DFT-HSE06 run on hexagonal PbCuPr (P63/mmc, hexagonal), electrons in the conduction band finished: absolute Seebeck coefficient S(T = 600 K) at doping level N = 1e+18 cm⁻³ = -12 μV/K, absolute Seebeck coefficient S(T = 600 K) at doping level N = 1e+19 cm⁻³ = -12 μV/K, absolute Seebeck coefficient S(T = 600 K) at doping level N = 1e+20 cm⁻³ = -13 μV/K, absolute Seebeck coefficient S(T = 600 K) at doping level N = 1e+21 cm⁻³ = -16 μV/K
r2SCAN+SOC run on monoclinic Nb2Ba2O7 (C2/m, monoclinic), electrons in the conduction band finished: absolute Seebeck coefficient S(T = 600 K) at doping level N = 1e+18 cm⁻³ = -669 μV/K, absolute Seebeck coefficient S(T = 600 K) at doping level N = 1e+19 cm⁻³ = -472 μV/K, absolute Seebeck coefficient S(T = 600 K) at doping level N = 1e+20 cm⁻³ = -283 μV/K, absolute Seebeck coefficient S(T = 600 K) at doping level N = 1e+21 cm⁻³ = -120 μV/K
r2SCAN+SOC run on hexagonal Hg2NaO2I (P6222, hexagonal), p-type conduction finished: absolute Seebeck coefficient S(T = 600 K) at doping level N = 1e+18 cm⁻³ = 702 μV/K, absolute Seebeck coefficient S(T = 600 K) at doping level N = 1e+19 cm⁻³ = 504 μV/K, absolute Seebeck coefficient S(T = 600 K) at doping level N = 1e+20 cm⁻³ = 306 μV/K, absolute Seebeck coefficient S(T = 600 K) at doping level N = 1e+21 cm⁻³ = 117 μV/K
r2SCAN+SOC run on HfZr2N4 (Cmcm), holes (remark: The undoped crystal's own electrons and holes change the coefficient by 10 μV/K or more up to 10¹⁸ per cm³ at 300 K, up to 10¹⁹ at 600 K and up to 10²⁰ at 900 K, and the second set's often at heavier doping and lower temperature too. Those values, of which some even have their sign reversed, hang on the gap, and on giving electrons and holes the same relaxation time. r2SCAN usually makes a gap too narrow. HSE06 gives these bands a gap of 0.71 eV) finished: absolute Seebeck coefficient S(T = 600 K) at doping level N = 1e+18 cm⁻³ = -52 μV/K, absolute Seebeck coefficient S(T = 600 K) at doping level N = 1e+19 cm⁻³ = 188 μV/K, absolute Seebeck coefficient S(T = 600 K) at doping level N = 1e+20 cm⁻³ = 236 μV/K, absolute Seebeck coefficient S(T = 600 K) at doping level N = 1e+21 cm⁻³ = 87 μV/K
r2SCAN+U+SOC run on orthorhombic NiNa2O2 (Cmc21, orthorhombic), p-type conduction finished: absolute Seebeck coefficient S(T = 600 K) at doping level N = 1e+18 cm⁻³ = 869 μV/K, absolute Seebeck coefficient S(T = 600 K) at doping level N = 1e+19 cm⁻³ = 671 μV/K, absolute Seebeck coefficient S(T = 600 K) at doping level N = 1e+20 cm⁻³ = 472 μV/K, absolute Seebeck coefficient S(T = 600 K) at doping level N = 1e+21 cm⁻³ = 274 μV/K
HSE06+SOC run on orthorhombic VSr2N3 (Cmce, orthorhombic), p-type conduction finished: absolute Seebeck coefficient S(T = 600 K) at doping level N = 1e+18 cm⁻³ = 670 μV/K, absolute Seebeck coefficient S(T = 600 K) at doping level N = 1e+19 cm⁻³ = 472 μV/K, absolute Seebeck coefficient S(T = 600 K) at doping level N = 1e+20 cm⁻³ = 275 μV/K, absolute Seebeck coefficient S(T = 600 K) at doping level N = 1e+21 cm⁻³ = 94 μV/K
HSE06+SOC run on monoclinic MoBa3O6 (C2/m, monoclinic), p-type conduction finished: absolute Seebeck coefficient S(T = 600 K) at doping level N = 1e+18 cm⁻³ = 690 μV/K, absolute Seebeck coefficient S(T = 600 K) at doping level N = 1e+19 cm⁻³ = 492 μV/K, absolute Seebeck coefficient S(T = 600 K) at doping level N = 1e+20 cm⁻³ = 299 μV/K, absolute Seebeck coefficient S(T = 600 K) at doping level N = 1e+21 cm⁻³ = 144 μV/K
HSE06+SOC run on tetragonal Bi2Pt4Hf3Sb2 (I-42m, tetragonal), electrons in the conduction band finished: absolute Seebeck coefficient S(T = 600 K) at doping level N = 1e+18 cm⁻³ = -441 μV/K, absolute Seebeck coefficient S(T = 600 K) at doping level N = 1e+19 cm⁻³ = -249 μV/K, absolute Seebeck coefficient S(T = 600 K) at doping level N = 1e+20 cm⁻³ = -92 μV/K
HSE06+SOC run on AuRhS2 (R-3m), holes finished: absolute Seebeck coefficient S(T = 600 K) at doping level N = 1e+18 cm⁻³ = 690 μV/K, absolute Seebeck coefficient S(T = 600 K) at doping level N = 1e+19 cm⁻³ = 492 μV/K, absolute Seebeck coefficient S(T = 600 K) at doping level N = 1e+20 cm⁻³ = 296 μV/K, absolute Seebeck coefficient S(T = 600 K) at doping level N = 1e+21 cm⁻³ = 118 μV/K
HSE06+SOC run on tetragonal NbYO4 (I41/a, tetragonal), electrons in the conduction band finished: absolute Seebeck coefficient S(T = 600 K) at doping level N = 1e+18 cm⁻³ = -793 μV/K, absolute Seebeck coefficient S(T = 600 K) at doping level N = 1e+19 cm⁻³ = -594 μV/K, absolute Seebeck coefficient S(T = 600 K) at doping level N = 1e+20 cm⁻³ = -396 μV/K, absolute Seebeck coefficient S(T = 600 K) at doping level N = 1e+21 cm⁻³ = -200 μV/K
HSE06+SOC run on tetragonal Ag2Ba2TeSF2 (P4mm, tetragonal), p-type conduction finished: absolute Seebeck coefficient S(T = 600 K) at doping level N = 1e+18 cm⁻³ = 582 μV/K, absolute Seebeck coefficient S(T = 600 K) at doping level N = 1e+19 cm⁻³ = 385 μV/K, absolute Seebeck coefficient S(T = 600 K) at doping level N = 1e+20 cm⁻³ = 195 μV/K, absolute Seebeck coefficient S(T = 600 K) at doping level N = 1e+21 cm⁻³ = 87 μV/K
r2SCAN+SOC run on vimsite (CaB2O6H4), electrons in the conduction band finished: absolute Seebeck coefficient S(T = 600 K) at doping level N = 1e+18 cm⁻³ = -508 μV/K, absolute Seebeck coefficient S(T = 600 K) at doping level N = 1e+19 cm⁻³ = -312 μV/K, absolute Seebeck coefficient S(T = 600 K) at doping level N = 1e+20 cm⁻³ = -135 μV/K